First-principles data

| Compound | Symmetry | Method | Cohesive energy by the RPA [eV per atom] |
|---|---|---|---|
| chalcopyrite AgInS2 | I-42d | the RPA on formation and cohesion (on r2SCAN's orbitals) | 3.21 |